DFT results

At the DFT-PBEsol level, ordered CsCo2Se1.5S0.5 in No. 38 shows a net magnetic moment of 0.34 μB per atom.
According to GAM, the yttrium silver germanide YAg3Ge in No. 99 has a theoretical band gap of 0.00 eV.
At the DFT-HSE06 level, the cesium sodium bismuth bromide CsNa2BiBr6 in No. 146 (under biaxial strain of +2.4% in the (0001) plane, other dimensions fixed) shows a theoretical band gap of 4.42 eV.
According to DFT (LDA), Si3C in Imm2 (-4.5% biaxial strain in the (001) plane, other dimensions held) has a theoretical band gap of 0.00 eV.
At the PET-OMat-S (machine-learned potential) level, NbMnGa intermetallic in No. 107 (remark: without LO-TO splitting) shows a highest zone-center phonon frequency of 258 cm⁻¹.
At the DFT-PBEsol level, MgAuPd2 intermetallic in No. 123 shows a bulk modulus of 148 GPa.
At the DFT-r2SCAN level, the strontium zinc nitride SrZn2N2 in No. 164 shows a volume of 13.5 Å³ per atom.
According to PET-OMAD-S (machine-learned potential), double perovskite Ba2YSbO6 in No. 225 has a volume of 14.9 Å³ per atom.